Calculated properties

Compound & Symmetry & Method & Result \\
\hline
beta-O$_{4}$Sr$_{2}$V & - & r2SCAN+U & largest on-site spin moment (sphere-integrated) 0.72 μ_B; average spin splitting within 1 eV below the valence band maximum 0.001 eV; average spin splitting within 1 eV above the conduction band minimum 0.002 eV; E(best non-AM order) − E(best AM order) 0.7 meV per magnetic atom \\
K2U2SnTe6 & C2/m & r2SCAN+rVV10 & largest on-site spin moment (sphere-integrated) 2.26 μ_B \\